DFT results

According to r2SCAN+rVV10, a surface Hf atom (bonded to 4 O and 2 F, and to F of the adsorbate; 1.1 Å below the adsorbate-free surface's top heavy atom; one of 2 alike) beside reacted SiF4 (split into F3Si (on Hf and O) and F (on Hf)) on fluorinated monoclinic HfO2(001), with 7.6 bridging F per nm² (coverage 0.95 per nm²) (remark: one of several forms of this termination; the surface is metastable, as it has a lower form; other products may be lower) has a d_min(Hf–O) of 1.92 Å, a max. Hf-O bond distance of 2.22 Å, a d_min(Hf–F) of 2.09 Å, a max. Hf-F bond distance of 2.16 Å and a d(Hf–F_ads) of 2.38 Å.